Within DD-r²SCAN, the Co interstitial in alpha-Al2O3 (total spin moment of 1 μB in the 0 charge state and 0 μB in the -1 charge state) (remark: one charge is never the lowest (negative U); a lower electronic state was found; such values missed their lab check) is found to have a structural relaxation energy of the q = 0 state from the atomic positions of the q = -1 state of 2.10 eV and a structural relaxation energy of the q = -1 state from the atomic positions of the q = 0 state of 2.57 eV.
Within HSE06, Se replacing O in baddeleyite-type HfO2 (O site in a shell of 3 Hf, mean radius 2.08 Å, charge states +4 and +3 with net moments of 0 μB and 1 μB respectively, the +4 state being metastable) (remark: it has rearranged away from the named sites; one charge is never the lowest (negative U); such values missed their lab check) is found to have a structural relaxation energy of the q = +4 state from the atomic positions of the q = +3 state of 1.87 eV, a mean number of phonons emitted (Huang–Rhys factor) on relaxing in charge state +4 from the charge +3 geometry of 38, an accepting-mode phonon energy ħΩ for charge state +4, along the +4/+3 configuration coordinate of 46 meV, a structural relaxation energy of the q = +3 state from the atomic positions of the q = +4 state of 1.85 eV, a mean number of phonons emitted (Huang–Rhys factor) on relaxing in charge state +3 from the charge +4 geometry of 72 and an accepting-mode phonon energy ħΩ for charge state +3, along the +4/+3 configuration coordinate of 23 meV.